Computed values

[ωB97X-D3(BJ)] intermediate minimum on the potential energy surface for the gas-phase ligand exchange Ti(CH3)Cl3 + Zn(C2H5)2 → Ti(C2H5)Cl3 + Zn(C2H5)(CH3), singlet, whose only reacting bonds are the old Ti-C and the new Ti-C, off the path: Ti–C distance (bond broken in the reaction) = 2.04 Å, Ti-C Mayer bond order (bond broken by the reaction) = 1.20, Zn–C distance (bond broken in the reaction) = 4.55 Å, Zn-C Mayer bond order (bond broken by the reaction) = 0.00, d(Ti–C) for the bond formed by the reaction = 2.04 Å, Mayer bond order (MBO) of the Ti–C bond created during the reaction = 1.13
[ωB97X-D3(BJ)] gas-phase protolysis TiCpCl3 + CH3OH → Ti(CH3O)Cl3 + CpH: d(Ti-C) for the reacting bond of reactant 1 = 2.32 Å, Mayer bond order of the reacting Ti-C bond in the first reactant = 2.13, Hirshfeld charge q_Ti in reactant 1 = 0.35 e, H–O bond length (reacting bond, second reactant) = 0.96 Å, MBO(H–O) for the reacting bond in the second reactant = 0.98
[ωB97X-D3(BJ)] reactant complex of the gas-phase ligand exchange Ti(CH3)2Cp2 + Zn(C2H5)2 → Ti(C2H5)(CH3)Cp2 + Zn(C2H5)(CH3), singlet: Ti–C distance (bond broken in the reaction) = 2.15 Å, Ti-C Mayer bond order (bond broken by the reaction) = 1.07, Zn–C distance (bond broken in the reaction) = 1.97 Å, Zn-C Mayer bond order (bond broken by the reaction) = 0.95, d(Ti–C) for the bond formed by the reaction = 4.80 Å, Mayer bond order (MBO) of the Ti–C bond created during the reaction = 0.00